Simulation summary

compound & space group & method & result \\
\hline
La$_{2}$Ir$_{3}$ZnSn$_{4}$ & P$\bar{4}$m2 & r2SCAN meta-GGA & formation energy -0.62 eV atom⁻¹ \\
Sc$_{4}$Mg$_{3}$Au & P4/mmm & r2SCAN meta-GGA & absorption cross section per unit volume of a small sphere in water from 400 to 700 nm 25 μm²/μm³; absorption cross section per unit volume of a small sphere in water from 700 to 1350 nm 7.5 μm²/μm³ \\